{"formula": "Mg2Cd2S3Se", "sg": "P3m1", "xc": "HSE06", "lattice constant a [Å]": 4.140, "lattice constant c [Å]": 13.44, "density [g/cm³]": 3.735, "mean distance to the nearest neighbour [Å]": 2.507}
{"formula": "TaNi5", "sg": "F-43m", "case": "-1.2% uniaxial strain along [111]", "xc": "r2SCAN", "density of states within about 0.2 eV of the Fermi level [states/eV per atom]": 0.686, "energy relative to the unstrained cell [meV/atom]": 1.696, "uniaxial stress, positive in tension [GPa]": -3.980}
{"formula": "Hg3SeTe2", "sg": "P63mc", "xc": "AM05", "remark": "doubtful: it includes the strain energy of another functional's geometry", "formation energy [eV/atom]": -0.2}
{"formula": "SrPd2Sn2", "sg": "I4/mmm", "xc": "TM", "density of states within about 0.2 eV of the Fermi level [states/eV per atom]": 0.551}
{"formula": "LaSeF", "sg": "P4/nmm", "case": "on the lattice of YSeF", "xc": "r2SCAN", "lowest optical phonon at the zone centre (negative if imaginary) [cm⁻¹]": 96.91}
{"formula": "SrCu2Ga", "sg": "C2/m", "xc": "r2SCAN", "lowest optical phonon at the zone centre (negative if imaginary) [cm⁻¹]": 69.13}
{"formula": "CaCuO2", "sg": "C2/m", "case": "on the lattice of CaAuO2", "xc": "MACE-MPA-0 (machine-learned potential)", "highest zone-centre vibration of the computed cell [cm⁻¹]": 547.7}
{"formula": "AlAsO4", "sg": "P21", "xc": "MACE-MPA-0 (machine-learned potential)", "formation energy [eV/atom]": -2.1, "experiment": "AlAsO4 (P3121): formation enthalpy -1431.1 kJ/mol (298.15 K)"}
{"formula": "Ag2HgGeS2Se2", "sg": "Fmm2", "xc": "B1WC", "theoretical band gap [eV]": 0.8}
{"formula": "W3Se2Te4", "sg": "P-6m2", "xc": "MS2", "theoretical band gap [eV]": 0.4}
{"formula": "TaNbAsSb", "sg": "Pc", "xc": "HISS", "theoretical band gap [eV]": 0.0}
{"formula": "PtNi3O6", "sg": "R3", "xc": "PBEsol", "magnetic moment [μB/atom]": 0.0}